formula  system  method  remark  result
a-Si₃N₄ surface bearing 4.3 NH₂ groups and 4.3 NH groups per nm²  reaction N-H* + Si2H6 → N-SiH2(SiH3)* + H2, 1.16 nm² surface unit cell, gas-phase pressure of 10 Pa  transition-state theory on ωB97M-V//r2SCAN+rVV10  r2SCAN+rVV10 missed its lab check on sticking probabilities; a lower path may exist; its edge-sharing tetrahedra may be unusually reactive; one patch of a glass that a learned potential made; the slab has a lower form  Arrhenius activation energy for reaction from the adsorbed state (250 °C) 1.47 eV; base-10 logarithm of the unimolecular rate constant from the adsorbed state in s⁻¹ at 250 °C -2.6; log10 of the rate constant of the reverse reaction in s⁻¹ at 250 °C -7.3; log10 of the reaction probability at 250 °C -14.0
bare ruthenium(0001)  reaction RuCp2 → C10H9Ru* + H* (by C-H scission; RuCp2 = bis(cyclopentadienyl)ruthenium) at a full inhibitor layer of trimethoxy(propyl)silane (bound by Si(nPr)(OMe)3 → SiC6H15O3* + ½ H2; 1.9 per nm²), 1.57 nm² surface unit cell, gas-phase pressure of 10 Pa  transition-state theory on optB88-vdW//r2SCAN+rVV10  not checked against measurements; the inhibitors move aside, over an unknown barrier; with estimated vibrations  Arrhenius activation energy for reaction from the adsorbed state (250 °C) 1.08 eV; base-10 logarithm of the unimolecular rate constant from the adsorbed state in s⁻¹ at 250 °C 1.6; log10 of the rate constant of the reverse reaction in s⁻¹ at 250 °C 7.4; log10 of the reaction probability at 250 °C -7.5
bare cobalt(0001)  reaction C6H17N2Si* + H2 → SiMe2(NMe2)2 + H* at a full inhibitor layer of bis(dimethylamino)dimethylsilane (bound by SiMe2(NMe2)2 → SiC6H17N2* + ½ H2; 0.7 per nm²), 1.47 nm² surface unit cell, gas-phase pressure of 10 Pa  transition-state theory on r2SCAN+rVV10  this method missed its lab check on layers' densities and losses; a higher saddle may lie on the way; includes a rearrangement of the surface  Arrhenius activation energy for reaction from the adsorbed state (250 °C) 0.44 eV; log10 of the first-order pre-exponential factor for reaction of the adsorbed species in s⁻¹ at 250 °C 15.4; base-10 logarithm of the unimolecular rate constant from the adsorbed state in s⁻¹ at 250 °C 11.2
amorphous SiO2 with 4.1 OH per nm²  reaction O-H* + HfCp(NMe2)3 → O-Hf(C5H5)(NMe2)2* + HNMe2 (HfCp(NMe2)3 = (cyclopentadienyl)tris(dimethylamido)hafnium) at a full inhibitor layer of trimethoxy(phenyl)silane (bound by SiPh(OMe)3 + H* → SiC8H11O2* + CH4O; 2.1 per nm²), less one molecule per cell,, 1.45 nm² cell, gas at 10 Pa  transition-state theory on optB88-vdW//r2SCAN+rVV10  not checked against measurements; one patch of a glass that a learned potential made; the reference layer relaxed to a lower form; the slab has a lower form; with estimated vibrations  Arrhenius activation energy for reaction from the adsorbed state (250 °C) 0.25 eV; base-10 logarithm of the unimolecular rate constant from the adsorbed state in s⁻¹ at 250 °C 9.6; log10 of the rate constant of the reverse reaction in s⁻¹ at 250 °C 8.5; log10 of the reaction probability at 250 °C 0.0